LDA run on hexagonal iron tungsten phosphide FeWP2 (P-6m2) (remark: doubtful: the average over energy may be far from the value at the Fermi level itself, and can even change the other way) finished: density of states N(E) averaged over approximately E_F ± 0.4 eV = 0.610 states/eV per atom